the Os(0001)/TiO2(100) (rutile structure) interface was studied in r2SCAN+rVV10 (remark: this method failed a lab check: a work of adhesion's change between two substrates), where its work of separation equals 1.30 J/m², its work of adhesion (at most twice the metal's surface energy) equals 1.30 J/m² and its contact angle equals 130 degrees.